Q: What does a mean-field microkinetic model on rev-vdW-DF2 (worse than guessing on published processes) give for thermal atomic layer deposition of MoSi2 on the Si-terminated (10-11) surface of hexagonal MoSi2 using Mo(C6H6)2 followed by SiH3Cl (doses: 10 Pa for 2 s then 100 Pa for 10 s, with 5 s purges) (remark: this model missed its lab check; the model has no sink for the precursor's carbon, so any that stays limits growth; some by-products' volatility is assumed; no growth of MoSi2; that may be false, as this functional puts deposition too far uphill; the lack of growth may be false, as a ligand can't leave in the model)?
A: The net Mo deposition per ALD cycle at 100 °C is 0.00 atoms/nm² and the net Si deposition per ALD cycle at 100 °C is 0.00 atoms/nm².

Task: estimate the result of a mean-field microkinetic model on r²SCAN+rVV10//rev-vdW-DF2 (worse than guessing on published processes) for thermal ALD of Mo on Mo(110) from MoH2(EtCp)2, then O2, then CH3OH (doses: 10 Pa for 2 s then 100 Pa for 10 s then 100 Pa for 10 s, with 5 s purges) (remark: this model missed its lab check; the precursor already loosens a ligand as it lands; the model has no sink for the precursor's carbon, so any that stays limits growth; saturation is unsure, as dense layers rebuild the surface; no growth of Mo; that may be false, as this functional puts deposition too far uphill; not yet steady).
Answer: net Mo deposition per ALD cycle at 200 °C 0.091 atoms/nm²